Computed values

ωB97X-D3(BJ) predicts that gaseous VO(OEt)3 (name: triethoxooxovanadium) has a Hirshfeld charge on the V atom of 0.60 e, a Hirshfeld charge on the lone O on the central V of -0.31 e and a Hirshfeld charge on each ethoxo ligand of -0.10 e.